Computed values

CuSbSnS4 (#74), neutral native S interstitial (S_{i}), periodic cell with 28 atoms
functional: r2SCAN+rVV10+SOC
N(E) within ~0.4 eV of EF: 0.108 states/eV per atom

AlGaZn2Ca (#44), (100) facet, 10.2 Å thick film
functional: r2SCAN
work function φ: 3.99 eV

ZnCaP (#12), (001) facet, 6.3 Å thick film
functional: r2SCAN-L
calculated VBM–CBM gap: 1.16 eV

ordered ZrRhSb0.25As0.75 (#215)
functional: r2SCAN
volume per atom: 19.2 Å3/atom

Ag6Au2Mn (#12), (001) facet, 6.0 Å thick film
functional: r2SCAN
magnetic moment per atom: 0.49 μB per atom

PuNTe (P4/nmm), neutral N vacancy, 24-atom cell, from the pure elements
functional: SevenNet-l3i5 (machine-learned potential)
remark: doubtful: it includes the strain energy of another functional's geometry
defect formation enthalpy ΔHf: 1.44 eV

Mg15NaC24 (#8)
functional: r2SCANh
calculated energy of the lowest unoccupied state relative to the highest occupied state: 0.000 eV

AuNi (#129), (001) facet, 13.9 Å thick film
functional: PBEsol
remark: doubtful
magnetocrystalline anisotropy energy (positive for an easy axis): 0.177 meV atom⁻¹
areal magnetocrystalline anisotropy energy density of the film (easy axis positive): 2.865 mJ/m²

PtBi2NiO6 (#146)
functional: PBEsol
maximum spin magnetic moment on a single atom: 1.433 Bohr magnetons

ordered WSe0.5Te1.5 (#11), two-dimensional structure, 2 layers thick
functional: revTPSS
valence band maximum below the vacuum level: 4.57 eV

Ir3ZrY2 (#194), (10-10) facet, 9.8 Å thick film
functional: LDA
calculated VBM–CBM gap: 0.00 eV

CsRbTlSb (Imm2), (100) surface, 9.2 Å film
functional: HISS
conduction band minimum below the vacuum level: 1.58 eV

C15 Cr2Ti, Li-on-Ti substitution (LiTi), sublattice concentration 1/8
functional: r2SCAN
N(E) within ~0.4 eV of EF: 0.847 states/eV per atom

Sn4AuSb2 (#12), (100) facet, 11.9 Å thick film
functional: r2SCAN
work function φ: 4.11 eV

Al3PtY3Si2 (#189)
functional: PBEsol
lowest optical phonon frequency at Γ (imaginary shown as negative): 110.0 1/cm

NbHf4C2N3 (#8), (010) facet, 9.0 Å thick film
functional: r2SCAN
N(E) within ~0.2 eV of EF: 0.310 states/eV per atom

CuPt4Nb5 (#123), (110) facet, 5.9 Å thick film
functional: PBEsol
remark: doubtful
N(E) within ~0.2 eV of EF: 0.908 states/eV per atom

Al3Pd2Nb (#123), (101) facet, 14.1 Å thick film
functional: r2SCAN+SOC
N(E) within ~0.2 eV of EF: 0.373 states/eV per atom

MgS2 (#205)
functional: SevenNet-0 (machine-learned potential)
volume per atom: 19.7 Å3/atom

boron monoselenide (#42)
functional: HISS
calculated VBM–CBM gap: 3.28 eV

ordered Hf2Sn0.5Ge0.5 (#124), (101) facet, 4.2 Å thick film
functional: r2SCAN
surface energy γ: 1.78 J/m²

Cs2Tl3Cl5 (C2/m)
functional: PBEsol
CBM effective mass: 0.80 m₀

Ta7HfC8 (#10), neutral vacancy on the Ta sublattice (VTa) (site 2 of 5), vs. pure elements, 32 atoms/cell
functional: r2SCAN
defect formation enthalpy ΔHf: 4.03 eV

Ba2MgBi2 (Cmc21), (100) surface, 9.9 Å film
functional: MS-PBEl
remark: doubtful: it includes the strain energy of another functional's geometry
surface energy γ: 0.58 J/m²